DFT results

## RuCuZn₂ (11-20) (#166), d_slab = 13.4 Å
HSEsol results
remark: doubtful: it includes the strain energy of another functional's geometry
surface formation energy: 1.8 J/m²

## Hf₃RhCoCuAl₃ (#174), neutral vacancy on the Hf sublattice (V(Hf)), periodic cell with 27 atoms
DFT (r2SCAN) results
electronic density of states near the Fermi level (within about 0.4 eV): 0.500 states/eV per atom

## Ga₁₂Al₆O₂N₁₃As₃ (#143), well-separated dopants
DFT (PBEsol) results
electronic density of states near the Fermi level (within about 0.4 eV): 0.116 states/eV per atom

## RhCu₃Al₆ (11-20) (#156), d_slab = 4.1 Å
r2SCAN+D3(BJ) results
electronic density of states near the Fermi level (within about 0.2 eV): 0.464 states/eV per atom

## Ti₂Nb₃N₅ (010) (#12), d_slab = 8.6 Å
DFT (r2SCAN) results
⟨dNN⟩: 2.098 Å
extent of the slab's atomic coordinates along the surface normal: 6.965 Å
separation of the closest pair of atoms: 2.015 Å

## ordered Sn₀.₆Ge₀.₄ (#8)
hybrid DFT (HSE06) results
enthalpy of formation: 0.2 eV atom⁻¹

## gadolinium diboride, (11-20)-oriented film, around 8 angstroms thick, outermost gadolinium swapped out for hafnium
DFT (r2SCAN) results
work function φ: 4.2 eV

## CrB-type YGe (110) (#63), d_slab = 3.9 Å
mBEEF results
remark: doubtful: it includes the strain energy of another functional's geometry
surface formation energy: 1.6 J/m²